Calculations on gaseous [CH3][N]1[SiH]2[N]([CH3])[C]12[CH3] (10 Pa in 100 Pa of N2) with unimolecular rate theory on PBE0-D3(BJ) (remark: the same calculation in ωB97M-V missed its lab check on main-group rates; faster routes may be missing) yield an upper bound on the total one-step unimolecular decomposition rate constant, as log10(k/s⁻¹), at 100 °C of -20.0, an upper bound on the total one-step unimolecular decomposition rate constant, as log10(k/s⁻¹), at 200 °C of -11.8, an upper bound on the total one-step unimolecular decomposition rate constant, as log10(k/s⁻¹), at 300 °C of -6.5, an upper bound on the total one-step unimolecular decomposition rate constant, as log10(k/s⁻¹), at 400 °C of -2.7 and a lower bound on decomposition temperature T_dec, defined by a total one-step unimolecular rate of 0.01 s⁻¹ of 425 °C. With unimolecular rate theory on r²SCAN-D4//PBE0-D3(BJ), we obtain for gaseous W(C6H6)2 (10 Pa in 100 Pa of N2) (remark: the same calculation in ωB97M-V missed its lab check on main-group rates; the fastest channel needs a change of spin, so may be far slower; a ground state's spin is unsure) an upper bound on the total one-step unimolecular decomposition rate constant, as log10(k/s⁻¹), at 100 °C of -33.9, an upper bound on the total one-step unimolecular decomposition rate constant, as log10(k/s⁻¹), at 200 °C of -22.5, an upper bound on the total one-step unimolecular decomposition rate constant, as log10(k/s⁻¹), at 300 °C of -15.1, an upper bound on the total one-step unimolecular decomposition rate constant, as log10(k/s⁻¹), at 400 °C of -10.0 and a lower bound on decomposition temperature T_dec, defined by a total one-step unimolecular rate of 0.01 s⁻¹ of 650 °C. Calculations on gaseous CH2CO (10 Pa in 100 Pa of N2) with unimolecular rate theory on PBE0-D3(BJ) (remark: the same calculation in ωB97M-V missed its lab check on main-group rates; faster routes may be missing; the fastest channel needs a change of spin, so may be far slower) yield an upper bound on the total one-step unimolecular decomposition rate constant, as log10(k/s⁻¹), at 100 °C of -35.8, an upper bound on the total one-step unimolecular decomposition rate constant, as log10(k/s⁻¹), at 200 °C of -25.5, an upper bound on the total one-step unimolecular decomposition rate constant, as log10(k/s⁻¹), at 300 °C of -18.8 and an upper bound on the total one-step unimolecular decomposition rate constant, as log10(k/s⁻¹), at 400 °C of -14.2. Calculations on gaseous Ir(acac)(CO)2 (10 Pa in 100 Pa of N2, acac: acetylacetonate) with unimolecular rate theory on CCSD(T)//PBE0-D3(BJ) (remark: the same calculation in ωB97M-V missed its lab check on main-group rates) yield an upper bound on the total one-step unimolecular decomposition rate constant, as log10(k/s⁻¹), at 100 °C of -21.3, an upper bound on the total one-step unimolecular decomposition rate constant, as log10(k/s⁻¹), at 200 °C of -12.9, an upper bound on the total one-step unimolecular decomposition rate constant, as log10(k/s⁻¹), at 300 °C of -7.4, an upper bound on the total one-step unimolecular decomposition rate constant, as log10(k/s⁻¹), at 400 °C of -3.6 and a lower bound on decomposition temperature T_dec, defined by a total one-step unimolecular rate of 0.01 s⁻¹ of 450 °C. With unimolecular rate theory on PBE0-D3(BJ), we obtain for gaseous MoOBr4 (10 Pa in 100 Pa of N2) (remark: the same calculation in ωB97M-V missed its lab check on main-group rates) an upper bound on the total one-step unimolecular decomposition rate constant, as log10(k/s⁻¹), at 100 °C of -2.8, an upper bound on the total one-step unimolecular decomposition rate constant, as log10(k/s⁻¹), at 200 °C of 0.4, an upper bound on the total one-step unimolecular decomposition rate constant, as log10(k/s⁻¹), at 300 °C of 2.3, an upper bound on the total one-step unimolecular decomposition rate constant, as log10(k/s⁻¹), at 400 °C of 3.6 and a lower bound on decomposition temperature T_dec, defined by a total one-step unimolecular rate of 0.01 s⁻¹ of 120 °C. With unimolecular rate theory on PBE0-D3(BJ), we obtain for gaseous W(CH3)6 (10 Pa in 100 Pa of N2) (remark: the same calculation in ωB97M-V missed its lab check on main-group rates) an upper bound on the total one-step unimolecular decomposition rate constant, as log10(k/s⁻¹), at 100 °C of -0.5, an upper bound on the total one-step unimolecular decomposition rate constant, as log10(k/s⁻¹), at 200 °C of 3.7, an upper bound on the total one-step unimolecular decomposition rate constant, as log10(k/s⁻¹), at 300 °C of 5.7, an upper bound on the total one-step unimolecular decomposition rate constant, as log10(k/s⁻¹), at 400 °C of 6.4 and a lower bound on decomposition temperature T_dec, defined by a total one-step unimolecular rate of 0.01 s⁻¹ of 75 °C. With unimolecular rate theory on CCSD(T)//PBE0-D3(BJ), we obtain for gaseous Al(MeCp)(CH3)2 (10 Pa in 100 Pa of N2) (remark: the same calculation in ωB97M-V missed its lab check on main-group rates) an upper bound on the total one-step unimolecular decomposition rate constant, as log10(k/s⁻¹), at 100 °C of -13.0, an upper bound on the total one-step unimolecular decomposition rate constant, as log10(k/s⁻¹), at 200 °C of -7.5, an upper bound on the total one-step unimolecular decomposition rate constant, as log10(k/s⁻¹), at 300 °C of -3.9, an upper bound on the total one-step unimolecular decomposition rate constant, as log10(k/s⁻¹), at 400 °C of -1.3 and a lower bound on decomposition temperature T_dec, defined by a total one-step unimolecular rate of 0.01 s⁻¹ of 370 °C. With unimolecular rate theory on ωB97M(2)//PBE0-D3(BJ), we obtain for gaseous Rh(acac)3 (10 Pa in 100 Pa of N2, acac: acetylacetonate) (remark: the same calculation in ωB97M-V missed its lab check on main-group rates) an upper bound on the total one-step unimolecular decomposition rate constant, as log10(k/s⁻¹), at 100 °C of -19.8, an upper bound on the total one-step unimolecular decomposition rate constant, as log10(k/s⁻¹), at 200 °C of -11.8, an upper bound on the total one-step unimolecular decomposition rate constant, as log10(k/s⁻¹), at 300 °C of -5.9, an upper bound on the total one-step unimolecular decomposition rate constant, as log10(k/s⁻¹), at 400 °C of -1.7 and a lower bound on decomposition temperature T_dec, defined by a total one-step unimolecular rate of 0.01 s⁻¹ of 390 °C. Calculations on gaseous Ir(C2H4)2Cp (10 Pa in 100 Pa of N2) with unimolecular rate theory on r²SCAN-D4//PBE0-D3(BJ) (remark: the same calculation in ωB97M-V missed its lab check on main-group rates) yield an upper bound on the total one-step unimolecular decomposition rate constant, as log10(k/s⁻¹), at 100 °C of -10.6, an upper bound on the total one-step unimolecular decomposition rate constant, as log10(k/s⁻¹), at 200 °C of -4.5, an upper bound on the total one-step unimolecular decomposition rate constant, as log10(k/s⁻¹), at 300 °C of -0.4, an upper bound on the total one-step unimolecular decomposition rate constant, as log10(k/s⁻¹), at 400 °C of 2.3 and a lower bound on decomposition temperature T_dec, defined by a total one-step unimolecular rate of 0.01 s⁻¹ of 255 °C. Calculations on gaseous PhEt (10 Pa in 100 Pa of N2, PhEt: ethylbenzene) with unimolecular rate theory on r²SCAN-D4//PBE0-D3(BJ) (remark: the same calculation in ωB97M-V missed its lab check on main-group rates; faster routes may be missing) yield an upper bound on the total one-step unimolecular decomposition rate constant, as log10(k/s⁻¹), at 100 °C of -21.7, an upper bound on the total one-step unimolecular decomposition rate constant, as log10(k/s⁻¹), at 200 °C of -13.1, an upper bound on the total one-step unimolecular decomposition rate constant, as log10(k/s⁻¹), at 300 °C of -7.6, an upper bound on the total one-step unimolecular decomposition rate constant, as log10(k/s⁻¹), at 400 °C of -3.6 and a lower bound on decomposition temperature T_dec, defined by a total one-step unimolecular rate of 0.01 s⁻¹ of 455 °C. Calculations on gaseous Mo(PhEt)2 (10 Pa in 100 Pa of N2, PhEt: ethylbenzene) with unimolecular rate theory on ωB97M-V//PBE0-D3(BJ) (remark: this method missed its lab check on main-group rates) yield an upper bound on the total one-step unimolecular decomposition rate constant, as log10(k/s⁻¹), at 100 °C of -24.3, an upper bound on the total one-step unimolecular decomposition rate constant, as log10(k/s⁻¹), at 200 °C of -14.9, an upper bound on the total one-step unimolecular decomposition rate constant, as log10(k/s⁻¹), at 300 °C of -8.8, an upper bound on the total one-step unimolecular decomposition rate constant, as log10(k/s⁻¹), at 400 °C of -4.5 and a lower bound on decomposition temperature T_dec, defined by a total one-step unimolecular rate of 0.01 s⁻¹ of 475 °C. With unimolecular rate theory on r²SCAN-D4//PBE0-D3(BJ), we obtain for gaseous RuOF (10 Pa in 100 Pa of N2) (remark: the same calculation in ωB97M-V missed its lab check on main-group rates; the fastest channel needs a change of spin, so may be far slower; a ground state's spin is unsure; spin-orbit coupling is treated only roughly) an upper bound on the total one-step unimolecular decomposition rate constant, as log10(k/s⁻¹), at 100 °C of -51.2, an upper bound on the total one-step unimolecular decomposition rate constant, as log10(k/s⁻¹), at 200 °C of -38.4, an upper bound on the total one-step unimolecular decomposition rate constant, as log10(k/s⁻¹), at 300 °C of -30.0 and an upper bound on the total one-step unimolecular decomposition rate constant, as log10(k/s⁻¹), at 400 °C of -24.2. Calculations on gaseous Pt(CH3)3Cp (10 Pa in 100 Pa of N2) with unimolecular rate theory on ωB97M-V//PBE0-D3(BJ) (remark: this method missed its lab check on main-group rates; faster routes may be missing) yield an upper bound on the total one-step unimolecular decomposition rate constant, as log10(k/s⁻¹), at 100 °C of -11.6, an upper bound on the total one-step unimolecular decomposition rate constant, as log10(k/s⁻¹), at 200 °C of -5.2, an upper bound on the total one-step unimolecular decomposition rate constant, as log10(k/s⁻¹), at 300 °C of -1.1, an upper bound on the total one-step unimolecular decomposition rate constant, as log10(k/s⁻¹), at 400 °C of 1.8 and a lower bound on decomposition temperature T_dec, defined by a total one-step unimolecular rate of 0.01 s⁻¹ of 275 °C. Calculations on gaseous AlCp (10 Pa in 100 Pa of N2) with unimolecular rate theory on CCSD(T)//PBE0-D3(BJ) (remark: the same calculation in ωB97M-V missed its lab check on main-group rates) yield an upper bound on the total one-step unimolecular decomposition rate constant, as log10(k/s⁻¹), at 100 °C of -36.0, an upper bound on the total one-step unimolecular decomposition rate constant, as log10(k/s⁻¹), at 200 °C of -24.6, an upper bound on the total one-step unimolecular decomposition rate constant, as log10(k/s⁻¹), at 300 °C of -17.2, an upper bound on the total one-step unimolecular decomposition rate constant, as log10(k/s⁻¹), at 400 °C of -12.0 and a lower bound on decomposition temperature T_dec, defined by a total one-step unimolecular rate of 0.01 s⁻¹ of 740 °C. Calculations on gaseous MoO2 (10 Pa in 100 Pa of N2) with unimolecular rate theory on ωB97M-V//PBE0-D3(BJ) (remark: this method missed its lab check on main-group rates) yield an upper bound on the total one-step unimolecular decomposition rate constant, as log10(k/s⁻¹), at 100 °C of -75.3, an upper bound on the total one-step unimolecular decomposition rate constant, as log10(k/s⁻¹), at 200 °C of -57.3, an upper bound on the total one-step unimolecular decomposition rate constant, as log10(k/s⁻¹), at 300 °C of -45.7 and an upper bound on the total one-step unimolecular decomposition rate constant, as log10(k/s⁻¹), at 400 °C of -37.5. With unimolecular rate theory on r²SCAN-D4//PBE0-D3(BJ), we obtain for gaseous TaH3Cp2 (10 Pa in 100 Pa of N2) (remark: the same calculation in ωB97M-V missed its lab check on main-group rates; the fastest channel needs a change of spin, so may be far slower) an upper bound on the total one-step unimolecular decomposition rate constant, as log10(k/s⁻¹), at 100 °C of 0.1, an upper bound on the total one-step unimolecular decomposition rate constant, as log10(k/s⁻¹), at 200 °C of 3.8, an upper bound on the total one-step unimolecular decomposition rate constant, as log10(k/s⁻¹), at 300 °C of 5.7, an upper bound on the total one-step unimolecular decomposition rate constant, as log10(k/s⁻¹), at 400 °C of 6.4 and a lower bound on decomposition temperature T_dec, defined by a total one-step unimolecular rate of 0.01 s⁻¹ of 60 °C.